DFT results

formula & case & theory & remark & result \\
\hline
an O vacancy with added F near the interface of amorphous HfO2 on amorphous InGaZnO4 & 2.0 Å into the amorphous InGaZnO4 from interface 2 & HISS & one site in one model; a nearby site is lower; a lower state of another sort isn't counted; a lower structure may be missing; not checked against measurements & energy gain on capture of a free F atom (positive if bound), Fermi level at the a-InGaZnO$_4$ valence band maximum 1.51 eV; energy released on binding a free F atom, with the Fermi level at mid-gap of amorphous InGaZnO$_4$ 3.29 eV; energy released on binding a free F atom, with the Fermi level at the conduction-band minimum of amorphous InGaZnO$_4$ 5.06 eV \\
O vacancy with added F near the interface of SiO$_2$ on Si$_{0.75}$Ge$_{0.25}$(001) strained to Si & 5.6 Å deep in a-SiO$_2$, measured from interface 1 & HISS & one site in one model; not checked against measurements & energy gain on capture of a free F atom (positive if bound) without change of the charge state 0 4.69 eV; energy released on binding a free F atom when E$_F$ lies at the top of the Si$_{0.75}$Ge$_{0.25}$ valence band 5.59 eV; F binding energy E$_b$ (free-atom reference, positive if bound, E$_F$ at Si$_{0.75}$Ge$_{0.25}$ midgap) 5.00 eV; energy released on binding a free F atom with the Fermi level at the bottom of the Si$_{0.75}$Ge$_{0.25}$ conduction band 4.69 eV \\
Ge dangling bond (backed by three Ge) with added F near the interface of GeO2 on Ge(001) (model 2) & 2.3 Å deep in Ge, measured from interface 1 & r2SCAN & one site in one model; the site was built around H, so may be tight; a lower structure may be missing; not checked against measurements & energy gain on capture of a free F atom (positive if bound) without change of the charge state 0 4.81 eV; binding energy E$_b$ with respect to a free F atom (E$_F$ at the Ge VBM, E$_b$ > 0 if bound) 4.60 eV; E$_b$ vs. free F atom (E$_F$ at Ge midgap, positive if bound) 4.47 eV; E$_b$ vs. free F atom (E$_F$ = E$_C$ of Ge, positive if bound) 4.34 eV \\
V_N with F added near the fully strained Al$_{0.25}$Ga$_{0.75}$N/GaN(0001) interface & 1.6 Å into the Al0.25Ga0.75N from interface 2, the N face, (000-1), of GaN against Al0.25Ga0.75N & HISS & one site in one model; not checked against measurements & energy gain on capture of a free F atom (positive if bound) without change of the charge state +2 6.88 eV; energy gain on capture of a free F atom (positive if bound) without change of the charge state +1 4.46 eV; energy gain on capture of a free F atom (positive if bound) without change of the charge state 0 5.31 eV; energy released on binding a free F atom when E$_F$ lies at the top of the GaN valence band 5.98 eV; F binding energy E$_b$ (free-atom reference, positive if bound, E$_F$ at GaN midgap) 5.68 eV; energy released on binding a free F atom with the Fermi level at the bottom of the GaN conduction band 5.03 eV \\